Calculations on Mg on In's site in InGa2As3 (Cc) (in the growth that favours it most) with r2SCAN+rVV10 with HSE06 band edges yield an energy of defect formation with the Fermi level at the gap centre of 0.37 eV. Calculations on S on N's site in Hf3O3N2 (Cmcm) (in the growth that favours it most) with r2SCAN with HSE06 band edges yield an energy of defect formation with the Fermi level at the gap centre of 1.96 eV. Calculations on Li on Mg's site in MgTa2O6 (Pbcn) (in the growth that favours it most) with r2SCAN with HSE06 band edges (remark: further charges may be stable) yield an energy of defect formation with the Fermi level at the gap centre of 0.48 eV. With r2SCAN with HSE06 band edges, we obtain for Sn_{Bi} in silver bismuth oxide (Ag3BiO3) (I4_1, No. 80) (8b site (0.1, 0.78, 0.63), in equilibrium with the compound's decomposition products) an energy of defect formation with the Fermi level at the gap centre of 1.99 eV. Calculations on F_{O} in cubic double perovskite Ba2ScTaO6 (at the chemical potential limit most favorable to the defect) with r2SCAN with HSE06 band edges (remark: further charges may be stable) yield an energy of defect formation with the Fermi level at the gap centre of -0.96 eV. With r2SCAN+rVV10 with HSE06 band edges, we obtain for interstitial Ni in alpha-GeTe (R3m) (in the growth that favours it most) an energy of defect formation with the Fermi level at the gap centre of 1.27 eV. With r2SCAN with HSE06 band edges, we obtain for H_{i} in OsGa3 intermetallic (P4_2/mnm, No. 136) (at the chemical potential limit most favorable to the defect) an energy of defect formation with the Fermi level at the gap centre of 1.06 eV. With r2SCAN+rVV10 with HSE06 band edges, we obtain for Zn_{Ge} in Cu2ZnGeTe4 (I-4, No. 82) (at the chemical potential limit most favorable to the defect) (remark: further charges may be stable) an energy of defect formation with the Fermi level at the gap centre of 0.80 eV.